First-principles data

CH3NH2* dissociation to CH3NH* + H* on the RuAl(110) surface exposing both Al and Ru by optB88-vdW//rev-vdW-DF2 (remark: not checked against measurements) → ΔE_rxn (species adsorbed separately) -0.14 eV
cyclo[CH(CH3)CH2N(CH3)2SiO]* ring-opening to SiN(CH2CH(CH3)(O))(CH3)2* over Ni(111) by r2SCAN+rVV10//rev-vdW-DF2 (remark: not checked against measurements) → ΔE_rxn (species adsorbed separately) 0.63 eV
otherwise H-saturated 3C-SiC(001)-2×1 slab, reaction CH3* → CH2* + H* (decomposition of an adsorbed fragment; the group's H moves to a surface Si atom that is bonded to its site) at the two atoms of one dimer (Si-CH3 and bare Si), surface supercell of 1.52 nm² by rev-vdW-DF2//r2SCAN+rVV10 (remark: not checked against measurements) → reaction energy (ΔE_rxn) 0.63 eV
hydroxylated MgO(111), with 13.1 bridging OH per nm², etch step *Mg + *OH + HF(g) + HF(g) → *Mg-F + HF(g) + H2O(g) (HF turning OH into H2O, with a second HF as the proton's relay), 0.91 nm² cell by HSE06-D3(BJ)//r2SCAN+rVV10 (remark: not checked against measurements) → reaction energy from separated reactants to separated products at the most favorable site found -0.88 eV
CO* ⟶ C* + O* on NiAl(100) with Al termination by RPBE//rev-vdW-DF2 (remark: not checked against measurements) → ΔE_rxn (species adsorbed separately) -1.76 eV
decomposition of HN(CH3)2* into N(CH3)2* and H* over Ni/Si-terminated NiSi(010) (lattice constants ordered b < a < c) by rev-vdW-DF2 (remark: not checked against measurements) → ΔE_rxn (species adsorbed separately) -0.21 eV
glassy TiSi2O6, reaction Si-O + NH3 → Si-NH2 + H-O of one molecule with one Si-O bond, one site chosen for a low-lying TS, bond length 1.64 Å, attacked Si neighbors: 4 O, leaving O neighbors: 1 Si + 1 Ti, Si–O–Ti angle: 140° by rev-vdW-DF2 on r2SCAN+rVV10 geometries (remark: the same calculation in r2SCAN+rVV10 missed its lab check on reaction energies; a learned potential made the glass; the search is unsure in glasses with a metal) → reaction energy relative to the gas-phase molecule and the pristine glass (negative = exothermic) -0.56 eV
reaction Al(N(CH3)2)Cl2* → Al(N(CH3)2)Cl* + Cl* on Al/Cu-terminated θ-CuAl2(101) by optB88-vdW//rev-vdW-DF2 (remark: this method puts whole depositions too far uphill) → ΔE_rxn (species adsorbed separately) 0.24 eV